First-principles data

| formula | case | method | remark | result |
|---|---|---|---|---|
| aqueous scission of the tin–oxygen bond in Sn(OH)₂F-OSn(OH)₃ (a molecular model for SnO₂) by HF in the presence of H₃O⁺ | explicit solvation by 3 extra waters, 1 molar etchant in preassociated form, bond from metal to entering group formed first | LC-ωPBE-D3(BJ)/SMD//B3LYP-D4 | this method missed its lab check; includes the metal's uptake of water; the metal may hold too few waters; forms with a further bridge, which can be much lower, were left out | Gibbs energy of the reactant complex relative to the separated reactants (25 °C) -100.6 kJ/mol; Gibbs energy of the first intermediate relative to the separated reactants (with the bond whole and a new group other than water on the metal, 25 °C) -159.1 kJ/mol; Gibbs energy of the second intermediate relative to the separated reactants (with the bond whole and a new group other than water on the metal, 25 °C) -96.3 kJ/mol; Gibbs energy of the third transition state relative to the separated reactants (Sn-O breaks, 25 °C) -93.5 kJ/mol; Gibbs energy of the product complex relative to the separated reactants (25 °C) -139.3 kJ/mol |
| aqueous cleavage of the Si-O bond of Si(OH)3-OH by two HF | associative mechanism, 3 additional explicit waters, preformed etchant complex at 1 mol/L | PBE0-D3(BJ)/SMD//B3LYP-D4 | this method missed its lab check | Gibbs energy of the reactant complex relative to the separated reactants (25 °C) 19.7 kJ/mol; Gibbs energy of the first transition state relative to the separated reactants (Si-F forms and H transfer, 25 °C) 58.3 kJ/mol; Gibbs energy of the first intermediate relative to the separated reactants (adduct, 25 °C) 31.4 kJ/mol; Gibbs energy of the second transition state relative to the separated reactants (3 H transfers, 25 °C) 35.6 kJ/mol; Gibbs energy of the second intermediate relative to the separated reactants (adduct, 25 °C) 24.9 kJ/mol; Gibbs energy of the third transition state relative to the separated reactants (Si-O breaks, 25 °C) 31.8 kJ/mol |
| splitting of Zn(OH)(H₂O)₂-OSn(OH)₃ at the Zn-O linkage by aqueous H₃PO₄ etchant (cluster model for IGZO, ITO and other In, Ga, Zn or Sn oxides) | plus 3 explicit H2O, etchant conc. 1 M, route beginning with attachment of the incoming group to the metal | ωB97M-V/C-PCM//B3LYP-D4 | this method missed its lab check; includes the metal's uptake of water; the metal may hold too few waters; forms with a further bridge, which can be much lower, were left out | Gibbs energy of the reactant complex relative to the separated reactants (25 °C) -120.3 kJ/mol; Gibbs energy of the first transition state relative to the separated reactants (Zn-O forms, 25 °C) -117.6 kJ/mol; Gibbs energy of the intermediate relative to the separated reactants (with the bond whole and a new group other than water on the metal, 25 °C) -122.6 kJ/mol; Gibbs energy of the second transition state relative to the separated reactants (Zn-O breaks, 25 °C) -103.8 kJ/mol; Gibbs energy of the product complex relative to the separated reactants (25 °C) -101.9 kJ/mol |
| Si(NH₂)₃-NHSi(OH)₃ + H₃O⁺ acid hydrolysis reaction in water (Si–N cleavage, silicon nitride cluster model) | associative pathway, 3 additional explicit waters, etchant concentration 1 mol/L | ωB97M-V/C-PCM//B3LYP-D4 | this method missed its lab check | Gibbs energy of the reactant complex relative to the separated reactants (25 °C) -32.6 kJ/mol; Gibbs energy of the first transition state relative to the separated reactants (Si-O forms, 25 °C) -13.7 kJ/mol; Gibbs energy of the first intermediate relative to the separated reactants (adduct, 25 °C) -25.5 kJ/mol; Gibbs energy of the second intermediate relative to the separated reactants (adduct, 25 °C) -9.7 kJ/mol; Gibbs energy of the third transition state relative to the separated reactants (2 H transfers, 25 °C) -5.2 kJ/mol; Gibbs energy of the third intermediate relative to the separated reactants (adduct, 25 °C) -87.6 kJ/mol |